First-principles data

Sc2GaAl3 (Pmm2) by HSE06 hybrid DFT → calculated band gap 0.00 eV
HgGeCl6 (R-3) by HSE06 hybrid DFT → calculated band gap 2.21 eV
Cs2IrNaO6 (#225) by r2SCAN meta-GGA → calculated band gap 0.62 eV
Ag2BaRh (#166) by DFT (PBEsol) → calculated band gap 0.00 eV
IrPS (#198), +3.6% [001] uniaxial strain by HSE06 hybrid DFT → calculated band gap 2.71 eV
AlBGaP3 (#156), biaxially strained by +1.5% in the (0001) plane, cell otherwise fixed by evGW0@r²SCAN → calculated band gap 1.98 eV
NbIr3 (P63/mmc) by HSE06 hybrid DFT → calculated band gap 0.00 eV
MgTaAu2 (Pmmm) by HSE06 hybrid DFT → calculated band gap 0.00 eV
Cd2Cs2Li2SSe3 (#5) by mBEEF → calculated band gap 2.57 eV
MgPbS6Sn4 (#10) by AM05 → calculated band gap 0.00 eV
Co2FeNi3Pt6 (#12) by PBEsol+DMFT → calculated band gap 0.00 eV
OSY (#64), constrained to the LaSO lattice by DFT (PBEsol) → calculated band gap 0.98 eV
TaRu3B (Pm-3m) by HSE03+SOC → calculated band gap 0.00 eV
Te4TiZr (#12) by LDA (VWN) → calculated band gap 0.00 eV
AgIn2PSe2 (#119), +0.5% equibiaxial strain in (001) by CAM-B3LYP → calculated band gap 3.41 eV
magnesium telluride (#160) by HSE06 hybrid DFT → calculated band gap 3.28 eV; vs experimental value: MgTe (phase not stated): band gap = 3.6 eV